DFT results

With HSE06 hybrid DFT, we obtain for a Pt dopant on a Pd site in Nb₂Mn₃Pd (P6₃/mmc) (1 in 6) an average DOS within approximately ±0.4 eV of the Fermi level of 0.650 states/eV per atom.
With HSE06 hybrid DFT, we obtain for a neutral In vacancy (site 2 of 3) in In₃Ga₃N₄As₂ (P3m1) (36-atom cell) an average DOS within approximately ±0.4 eV of the Fermi level of 0.086 states/eV per atom.
With HSE06 hybrid DFT, we obtain for a Si dopant on a Ge site in PuGe₃ (Pm3̄m) (8.33% Si) (remark: not the ground state; doubtful: the cells may be in different spin or electronic states, so their differences needn't come from the stated change) an average DOS within approximately ±0.4 eV of the Fermi level of 0.467 states/eV per atom, a degree of spin polarisation around E_F of 12.58 %, a net spin magnetic moment per cell of 20.82 μ_B and a largest local spin magnetic moment μ_spin of 4.836 μ_B.
Calculations on Hf₃Sb (P1) with HSEsol yield an average DOS within approximately ±0.4 eV of the Fermi level of 0.469 states/eV per atom.
Calculations on a neutral Pt vacancy in PtAl4Si (P4/mmm) (24-atom cell) with r2SCAN+rVV10 yield an average DOS within approximately ±0.4 eV of the Fermi level of 0.335 states/eV per atom.
With r2SCAN meta-GGA, we obtain for a W dopant on a Hf site (11-fold site) in Hf₃NbAl₂ (P3̄m1) (1 in 18) an average DOS within approximately ±0.4 eV of the Fermi level of 0.688 states/eV per atom.
Calculations on Sc₈FeCu₂ (C2/m) with r2SCAN meta-GGA yield an average DOS within approximately ±0.4 eV of the Fermi level of 0.701 states/eV per atom.
With r2SCAN meta-GGA, we obtain for a neutral La vacancy in SrLa₂Rh₉ (R3̄m) (36-atom cell) an average DOS within approximately ±0.4 eV of the Fermi level of 1.108 states/eV per atom.
Calculations on a neutral Al interstitial in Ir2Al3 (P-3m1) (45-atom cell) with DFT-LDA yield an average DOS within approximately ±0.4 eV of the Fermi level of 0.468 states/eV per atom.
With r2SCAN+rVV10, we obtain for a Ti dopant on a Zr site in ZrWN₂ (P6̄m2) (1 in 8) an average DOS within approximately ±0.4 eV of the Fermi level of 0.374 states/eV per atom.
With r2SCAN meta-GGA, we obtain for Ni2AgIn (P-6m2) an average DOS within approximately ±0.4 eV of the Fermi level of 0.909 states/eV per atom.
Calculations on a Ga dopant on a Sn site (7-fold site) in Co₃Sn₇ (Im3̄m) (1 in 28) with HSE06 hybrid DFT yield an average DOS within approximately ±0.4 eV of the Fermi level of 0.277 states/eV per atom.